Simulation summary

formula, symmetry, functional, remark, bulk modulus B0 [GPa]
Rh2Co4AlGa5, I4/mmm, PBEsol, -, 203
Pb2TeCl2, P-3m1, LDA, -, 51
ZrAuGa, F-43m, PET-OMAD-S (machine-learned potential), -, 137
Ir2Ag3, R-3m, SevenNet-l3i5 (machine-learned potential), -, 152
ZrMo2N, P4/nmm, PBEsol, -, 262
HfZr3O8, P2/m, PET-OMat-S (machine-learned potential), -, 199
In3Al2P4Sb, Imm2, PET-OMAD-S (machine-learned potential), -, 65
Al2NP, Cm, PET-OMAD-S (machine-learned potential), -, 123
LiScPtSn, F-43m, PET-OMAD-S (machine-learned potential), -, 108
ZnGePAs, Cc, CAM-B3LYP, -, 79
MgZr2Ti, P4/mmm, PBEsol, -, 78
BaMgAgBi, F-43m, PBEsol, -, 39
MgCdZn2Te3S, Cm, SevenNet-0+D3(BJ) (machine-learned potential), -, 47
BaSrCrTaO6, F-43m, PBEsol, not the ground state, 180
BaSrMgIn, F-43m, PBEsol, -, 24
Mg2BiAsP2, P1, PBEsol, -, 30